Simulation summary

At the r2SCAN meta-GGA level, the (100) surface of LaPt2Zn2 (I4/mmm) (8.0 Å film) (remark: doubtful) shows a density of states within about 0.2 eV of the Fermi level of 0.450 states/eV per atom.
According to r2SCAN meta-GGA, Te substituting for S in GaPSSe3 (P1) (1 in 6) has a substitution energy of 0.8 eV.
According to DFT-LDA, Au4Si4Y3 (Immm) has a density of states within about 0.4 eV of the Fermi level of 0.380 states/eV per atom.
At the DFT (PBEsol) level, a neutral Ba vacancy (VBa) in AsBa2Pd6Si (R-3m) (30 atoms per supercell) shows a mean outward shift of the defect site's first shell of neighbours of -0.057 Å and a largest shift of a host atom of 0.459 Å.
At the r2SCAN+rVV10 level, the (11-20) surface plane of Co3Zn (P-6m2) (5.0 Å thick film) shows a net magnetic moment of 1.4 μB/atom.
At the HISS level, the (010) surface plane of AgCs2CuO4 (Amm2) (7.8 Å thick film) shows an electron affinity of 2.2 eV.
According to HSE06+D3, a 2D sheet of AsS4Y (P-1) (2-layer stack) has a cleavage energy of 0.2 J/m2.
According to PBEsol+DMFT, a 2D sheet of Pd2S3Se (Pc) (2-layer stack) has a largest lasting moment of a d shell in the paramagnet of 0.025 μB and a largest instantaneous moment of a d shell of 0.828 μB.
According to HSE06 hybrid DFT, HfNZr3 (Pm-3m) has a volume of 19 Å³/atom.
According to HSE06+D3(BJ), a 2D sheet of Pt3Se7TeTi (Cm) (2-layer stack) has a calculated band gap of 0.6 eV.
At the r2SCAN meta-GGA level, the (10-11) surface plane of Ge6Ni6Ti (P6/mmm) (3.8 Å thick film) (remark: doubtful: it includes the strain energy of another functional's geometry) shows a surface energy of 1.4 J/m2.
At the optB86b-vdW level, the (0001) surface plane of PtRh2 (P-3m1) (6.6 Å thick film) shows a surface energy of 2.7 J/m2.
At the r2SCAN+D3(BJ)-ATM level, a 2D sheet of AlGaSe3 shows an ionization energy of 6.4 eV.
According to r2SCAN+SOC, the (110) surface plane of SeTi (Pnma) (9.0 Å thick film) has a density of states within about 0.2 eV of the Fermi level of 0.764 states/eV per atom.
At the DFT (PBEsol) level, a neutral Fe vacancy (VFe) (4-fold site) in Cr3Fe2MgO8 (R3m) (relative to the pure elements, supercell of 28 atoms) (remark: doubtful: the cells may be in different spin or electronic states, so their differences needn't come from the stated change) shows a formation energy of 0.9 eV.
At the DFT (PBEsol) level, the (110) surface plane of Ga2La5 (Ibam) (14.0 Å thick film) shows a surface energy of 0.9 J/m2.
In the lab, InP (F-43m) shows a band gap of 1.34 eV (zincblende, 300 K, direct). At the HSE12s level, zinc blende InP shows a calculated smallest direct gap of 1.441 eV.
According to HSE06 hybrid DFT, the (10-10) surface plane of Cd2S3Zn (P6_3mc) (10.4 Å thick film) has an electron affinity of 3.9 eV.
At the DFT (PBEsol) level, the (100) surface plane of Cu2ErSi2 (I4/mmm) (3.9 Å thick film) shows a net magnetic moment of 0.5 μB/atom.
According to HSE06 hybrid DFT, AgSbH6 (Fm-3m) (remark: doubtful: it includes the strain energy of another functional's geometry) has a formation energy of 0.5 eV/atom.
According to BEEF-vdW, a thin film exposing the (110) face of AgIr2Mg3 (about 11 Å thick, orientation given in the ordered crystal's axes, with gold in place of the outermost silver) has a calculated band gap of 0.0 eV.
At the optPBE-vdW level, substitutional Al on the Si site (AlSi) (site 1 of 4) in CGe2Si2 (Imm2) (1 out of 20) shows a density of states within about 0.4 eV of the Fermi level of 0.116 states/eV per atom.
According to MACE-MPA-0 (machine-learned potential), substitutional Ni on the Au site (NiAu) in AgAu2Sr5 (Fmmm) (1 out of 8) has a substitution energy of 1.7 eV.
According to PET-OMAD-S (machine-learned potential), Mg3SSe2 (Immm) has a volume of 19 Å³/atom.
According to WC, substitutional Te on the As site (TeAs) in chalcopyrite As2SiZn (1 out of 16) (remark: doubtful: it includes the strain energy of another functional's geometry) has a substitution energy of 1.3 eV.
According to PET-OMat-S (machine-learned potential), substitutional Hg on the In site (HgIn) in Cu2InRh (P4/mmm) (1 out of 8) has a substitution energy of 0.9 eV.
At the r2SCAN meta-GGA level, a neutral Mg-on-In antisite (next to 12 In) in MgIn7 (Fm-3m) (32-atom cell, Mg-rich) shows a formation energy of -0.3 eV.
At the PET-OMAD-S (machine-learned potential) level, a neutral In-on-Al antisite defect (InAl) (site 2 of 2) in AlGaInP3 (Pm) (relative to the pure elements, supercell of 24 atoms) shows a formation energy of 0.8 eV.
According to DFT (PBEsol), AuBaGa2Zn (I-4m2) has a formation energy of -0.4 eV/atom.
According to r2SCAN meta-GGA, the (001) surface plane of Te4VZr2 (C2/m) (12.1 Å thick film) has a density of states within about 0.2 eV of the Fermi level of 0.427 states/eV per atom, a spin polarisation near the Fermi level of 30.33 % and a largest spin moment on one atom of 2.194 μB.
According to r2SCAN+SOC, the (110) surface of Mg2AuAg (Fm-3m) (9.2 Å film) has a density of states within about 0.2 eV of the Fermi level of 0.319 states/eV per atom.
According to r2SCAN meta-GGA, Ag3La2Mg3Y (Amm2) (remark: doubtful) has an energy of mixing from MgLaAg and MgYAg in the P-62m structure of 8.174 meV/atom.